Computed values

rhombohedral NbTaLi<sub>2</sub>O<sub>6</sub> (R-3, No. 148), at 2 GPa by DFT-PBEsol → change in volume -1.314 %
rhombohedral TiSrY<sub>2</sub>O<sub>6</sub> (R32, No. 155), at 4 GPa by DFT-PBEsol → change in volume -3.805 %